First-principles data

LDA predicts that MoSn2Se3Te3 (P3m1) has a ΔEf of -0.17 eV atom⁻¹.
OFR2 predicts that Pb3SnHgSe5 (R3m, no. 160) has a ΔEf of -0.48 eV atom⁻¹.
PBEsol gives LiCd2AlTe4 (I-42m, no. 121) a ΔEf of -0.52 eV atom⁻¹.
LDA gives RbHfBr3 (P63/mmc) a ΔEf of -1.65 eV atom⁻¹.
HSE06 gives Cd2Pb2SeTe3 (Fmm2, no. 42) a ΔEf of -0.42 eV atom⁻¹.
optB86b-vdW gives SnTiCl6 (Fm-3m) a ΔEf of -1.40 eV atom⁻¹.
r²SCAN+rVV10 predicts that CuCdZn2O4 (P3m1, no. 156) (remark: doubtful: it includes the strain energy of another functional's geometry) has a ΔEf of -1.23 eV atom⁻¹.
r2SCAN gives CsK2MnO4 (I-42m, no. 121) a ΔEf of -1.88 eV atom⁻¹.
RPA@r²SCAN predicts that ZnAlNO (Pmc21) has a ΔEf of -1.73 eV atom⁻¹.
HSE06 predicts that Ti7InN2 (Fm-3m, no. 225) has a ΔEf of -0.87 eV atom⁻¹.
WC predicts that SrZnGe2O6 (R-3, no. 148) has a ΔEf of -2.01 eV atom⁻¹.
PBEsol gives RhNi3Al4 (P4/mmm, no. 123) a ΔEf of -0.76 eV atom⁻¹.
r²SCAN+rVV10 predicts that Mo3Pt2Cu3 (R32, no. 155) has a ΔEf of 0.12 eV atom⁻¹.
PBEsol predicts that HgZn4S5 (I-4) has a ΔEf of -0.68 eV atom⁻¹.
vdW-DF2 gives CdClI (C2/m, no. 12) a ΔEf of -1.07 eV atom⁻¹.
PBEsol predicts that KNaZnCdSbP (P3m1, no. 156) has a ΔEf of -0.31 eV atom⁻¹.
revTPSS gives Sn2SiGe2 (R3m) a ΔEf of 0.11 eV atom⁻¹.
MS-B86bl predicts that Rb2CdPbTe4 (P4/nbm) (remark: doubtful: it includes the strain energy of another functional's geometry) has a ΔEf of -0.59 eV atom⁻¹.
PBEsol gives SrHfSb2O8 (P-3m1, no. 164) a ΔEf of -2.09 eV atom⁻¹.
r2SCAN predicts that Mg4SnTe5 (Imm2, no. 44) has a ΔEf of -0.82 eV atom⁻¹.
LDA predicts that MnCo2Ni5 (Cmmm) (remark: doubtful: it includes the strain energy of another functional's geometry) has a ΔEf of 0.04 eV atom⁻¹.
TPSS predicts that NbMo (Cmmm, no. 65) (remark: doubtful: it includes the strain energy of another functional's geometry) has a ΔEf of -0.09 eV atom⁻¹.
BEEF-vdW predicts that Sn13C (I-4m2, no. 119) (remark: doubtful: it includes the strain energy of another functional's geometry) has a ΔEf of 0.28 eV atom⁻¹.
PET-OMat-S (machine-learned potential) predicts that WCrMn (Imma, no. 74) has a ΔEf of -0.04 eV atom⁻¹.
MS-B86bl predicts that MoPbO2 (P3m1, no. 156) (remark: doubtful: it includes the strain energy of another functional's geometry) has a ΔEf of -0.91 eV atom⁻¹.
TPSS predicts that Cs4RbKAs2 (P-6m2, no. 187) (remark: doubtful: it includes the strain energy of another functional's geometry) has a ΔEf of -0.31 eV atom⁻¹.
PET-OMat-S (machine-learned potential) predicts that Hf2TaS2Se4 (P3m1) (remark: doubtful: it includes the strain energy of another functional's geometry) has a ΔEf of -1.20 eV atom⁻¹.
HSE06+D3(BJ) gives C10H4Bi2S2 (P21/c) (remark: doubtful: it includes the strain energy of another functional's geometry) a ΔEf of 0.43 eV atom⁻¹.
r²SCAN+SOC gives Sc2PdCu (Fm-3m, no. 225) a ΔEf of -0.61 eV atom⁻¹.
PBEsol gives HfZrIn6 (P4/nmm, no. 129) a ΔEf of -0.22 eV atom⁻¹.
r2SCAN gives Ti4C3O (R-3m, no. 166) a ΔEf of -1.52 eV atom⁻¹.
PBEsol gives Y2ScAlN4 (Pmm2, no. 25) a ΔEf of -1.64 eV atom⁻¹.